Calculated properties

| Crystal | Functional | Valence offset (film less substrate) [eV] | Conduction offset (film less substrate) [eV] |
|---|---|---|---|
| YAlO$_{3}$ (001) on KLaO$_{2}$ (10$\bar{1}$4) | r2SCAN+rVV10 with HSE06 band edges | -0.891 | 1.33 |
| BaF$_{2}$ (110) on AcOBr (001) | r2SCAN+rVV10 with HSE06 band edges | -1.39 | 2.27 |
| GaAs (110) on ZnAl$_{2}$O$_{4}$ (110) | r2SCAN+rVV10 with HSE06 band edges | 3.46 | -1.27 |
| rhombohedral BaSnF₆ (01-12)/orthorhombic CaPtO₃ (010) | r2SCAN+rVV10 with HSE06 band edges | -4.00 | 0.641 |
| KMgF$_{3}$ (100) on La$_{2}$O$_{2}$Te (101), coincidence cell 2 | r2SCAN+rVV10 with HSE06 band edges | -5.52 | 1.66 |
| TiO$_{2}$ (112) [I4$_{1}$/amd] on Sb$_{2}$S$_{3}$ (100) | r2SCAN+rVV10 with HSE06 band edges | -2.62 | -0.814 |
| P63/mmc BN(0001) on F-43m BeS(111)B | r2SCAN+rVV10 with HSE06 band edges | -2.12 | -0.685 |
| LiF (100) on hexagonal MoS$_{2}$ (0001), coincidence cell 2 | r2SCAN+rVV10 with HSE06 band edges | -3.78 | 6.62 |
| NaBr (100) on InGaO$_{3}$ (11$\bar{2}$0) | r2SCAN+rVV10 with HSE06 band edges | -0.159 | 1.88 |
| Si (110) on Ca$_{3}$SiO (100) | r2SCAN+rVV10 with HSE06 band edges | -0.776 | -0.213 |
| BaF$_{2}$ (111) on CaGeN$_{2}$ (110) | r2SCAN+rVV10 with HSE06 band edges | -4.45 | 0.376 |
| MgO (100) on RbCaF$_{3}$ (100) | r2SCAN+rVV10 with HSE06 band edges | 3.08 | 1.06 |
| SrTiO$_{3}$ (110) on LaGaO$_{3}$ (100) | r2SCAN+rVV10 with HSE06 band edges | 0.295 | -1.87 |
| MoO$_{3}$ (100) on TiO$_{2}$ (112) [I4$_{1}$/amd] | r2SCAN+rVV10 with HSE06 band edges | -1.78 | -2.17 |
| CdTe (111)A on TeO$_{2}$ (100), coincidence cell 3 | r2SCAN+rVV10 with HSE06 band edges | 1.79 | -1.04 |
| SrCl$_{2}$ (111) on HfS$_{2}$ (0001) | r2SCAN+rVV10 with HSE06 band edges | -1.45 | 3.35 |